According to HSE06, B-site Ir in monoclinic Al7BN8 (Cm, no. 8) (atomically ordered alloy) has a most positive stable charge state of 2 e.
According to HSE06, the Pt interstitial in alpha-quartz germania (remark: a lower state may be missing; a further charge may be stable; this method missed its lab check) has a most positive stable charge state of 3 e and a lowest stable charge state of 0.00 e.
According to DD-RSH-CAM, the Mo interstitial in tetragonal InAlP2 (P-4m2, no. 115) (remark: a lower state may be missing; a charge may not be stable; this method missed its lab check) has a most positive stable charge state of 3 e.
According to DD-RSH-CAM, Nb on Ge's site in cristobalite-like GeSe2 (I-42d) (remark: this method missed its lab check) has a most positive stable charge state of 1 e and a lowest stable charge state of -2 e.
According to HSE06, Sc on Hf's site in HfZrO4 (P-1) (an ordered alloy) (remark: a further charge may be stable; not checked against measurements) has a most positive stable charge state of 1 e and a lowest stable charge state of -1 e.
According to DD-RSH-CAM, the Si interstitial in cubic Ga7AlAs8 (F-43m, no. 216) (atomically ordered alloy) (remark: a further charge may be stable; a charge may not be stable; a lower state may be missing; the guest may have taken a host atom's site; this method missed its lab check) has a most positive stable charge state of 4 e.
According to HSE06, the Mo interstitial in sphalerite (zinc sulphide) (remark: a lower state may be missing; this method missed its lab check) has a most positive stable charge state of 3 e and a lowest stable charge state of 0.00 e.
At the DD-RSH-CAM level, the W interstitial in cubic MgZn7Se8 (F-43m, no. 216) (atomically ordered alloy) (remark: a lower state may be missing; this method missed its lab check) shows a most positive stable charge state of 3 e and a lowest stable charge state of 0.00 e.
At the r²SCAN with HSE06 band edges level, As-site Br in CuAu-ordered GaAlAs2 (P-4m2, no. 115) (atomically ordered alloy) shows a most positive stable charge state of 2 e and a lowest stable charge state of 0.00 e.
According to HSE06, Mn on Si's site in HfSiO4 (I41/amd) (remark: a charge may not be stable; this method missed its lab check) has a most positive stable charge state of 2 e.
At the DD-RSH-CAM level, Mg-site Pb in tetragonal MgZnSe2 (P-4m2, no. 115) (atomically ordered alloy) (remark: a further charge may be stable) shows a most positive stable charge state of 2 e and a lowest stable charge state of 0.00 e.
At the HSE06 level, interstitial O in Mg3CdTe4 (P-43m) (an ordered alloy) (remark: a lower state may be missing; this method missed its lab check) shows a most positive stable charge state of 1 e and a lowest stable charge state of -2 e.
According to DD-RSH-CAM, interstitial Zn in luzonite Ga3AlAs4 (P-43m) (an ordered alloy) (remark: a further charge may be stable; a lower state may be missing; this method missed its lab check) has a most positive stable charge state of 2 e.
At the HSE06 level, As-site Te in cubic boron arsenide (remark: a further charge may be stable; this method missed its lab check) shows a most positive stable charge state of 1 e and a lowest stable charge state of 0.00 e.
According to HSE06, Al-site Ir in monoclinic ScAl7N8 (Cm, no. 8) (chemically ordered alloy, 2a site, 4 N neighbors, mean bond length 1.91 Å) has a most positive stable charge state of 2 e.
At the r²SCAN+rVV10 with HSE06 band edges level, Se-site Si in triclinic Ge4SeS3 (P-1, no. 2) (atomically ordered alloy) (remark: a further charge may be stable; a charge may not be stable) shows a most positive stable charge state of 4 e.
According to HSE06, Sb-site O in tetragonal Al2SbAs (P-4m2, no. 115) (atomically ordered alloy) (remark: this method missed its lab check) has a most positive stable charge state of 1 e and a lowest stable charge state of -1 e.
According to r²SCAN with HSE06 band edges, Sr on Ga's site in zinc-blende GaP (F-43m) (remark: this method missed its lab check) has a most positive stable charge state of 1 e and a lowest stable charge state of -1 e.
At the HSE06 level, Ba on As's site in alpha-As2Te3 (C2/m) (on the 4i site with 3 Te neighbours at a mean 2.67 Å) (remark: a lower state may be missing; a charge may not be stable; a further charge may be stable; this method missed its lab check) shows a most positive stable charge state of 1 e and a lowest stable charge state of -1 e.
According to DD-RSH-CAM, Bi-site Mn in monoclinic BiSbTe3 (P2/m, no. 10) (atomically ordered alloy) (remark: a further charge may be stable; this method missed its lab check) has a most positive stable charge state of 0.00 e and a lowest stable charge state of -1 e.
At the DD-RSH-CAM level, Ga-site Ni in cubic Ga3AlP4 (P-43m, no. 215) (atomically ordered alloy) (remark: this method missed its lab check) shows a most positive stable charge state of 0.00 e and a lowest stable charge state of -1 e.
At the r²SCAN with HSE06 band edges level, B-site Pb in c-boron nitride (remark: a further charge may be stable; this method missed its lab check) shows a most positive stable charge state of 1 e and a lowest stable charge state of 0.00 e.
According to r²SCAN with HSE06 band edges, the Mo interstitial in cubic InAl3As4 (P-43m, no. 215) (atomically ordered alloy) (remark: a lower state may be missing; a further charge may be stable; a charge may not be stable) has a most positive stable charge state of 3 e.
At the HSE06 level, interstitial Ta in 2H-MoTe2 (P63/mmc) (remark: a lower state may be missing; this method missed its lab check) shows a most positive stable charge state of 1 e and a lowest stable charge state of -1 e.